Computed values

CdSnZnO3 (P4mm, no. 99), cell parameters taken from MgSnZnO3; LDA (remark: doubtful); near-Fermi-level density of states (DOS, window half-width ≈ 0.4 eV): 0.181 states/eV per atom
KEuHfNbO6 (P42/mmc, no. 131); PBEsol; total magnetic moment per atom: 0.69 Bohr magnetons per atom
ordered In0.25Ga0.75Se0.5S0.5 (P3m1, no. 156), at 3 GPa; PBE+D4; hole eff. mass (directional harmonic avg.): 0.265 m_0
ordered GaTe0.5Se0.25S0.25, freestanding sheet, uniaxial strain εxx = -2%, x ∥ shortest lattice vector; LDA; calculated minimum direct energy gap: 1.468 eV